First-principles data

FeVSe3 (P21); r2SCAN+rVV10; minimum Fe–Se interatomic distance: 2.34 Å; minimum V–Se interatomic distance: 2.46 Å